a 2-atom Mn cluster on Rh(111), lowest form found, unreacted with the surface | r²SCAN+rVV10 (remark: this method missed its lab check; the slab's magnetism may be an artefact) | Eb = [n E_adatom/slab − E_cluster/slab − (n − 1) E_slab]/n: 0.00 eV | binding energy of one atom to the rest of the adsorbed cluster, relative to an isolated adatom (positive if bound): 0.00 eV | Eb/n relative to isolated gas-phase atoms (positive = bound): 3.72 eV
the gas-phase insertion RhCl3 + SiHCl → Rh(SiHCl2)Cl2 | transition-state theory with Eckart tunneling on ωB97M-V//ωB97X-D3(BJ) (remark: this method missed its lab check on rates; in ωB97M-V at 300 °C it's limited by collisions, so only an upper bound; a ground state's spin is unsure; overstated, as the saddle lies below the reactants; may be far slower at low pressure) | high-pressure-limit log₁₀(reaction efficiency per collision) at 100 °C: 0.0 | high-pressure-limit log₁₀(reaction efficiency per collision) at 200 °C: 0.0 | high-pressure-limit log₁₀(reaction efficiency per collision) at 300 °C: 0.0 | high-pressure-limit log₁₀(reaction efficiency per collision) at 400 °C: 0.0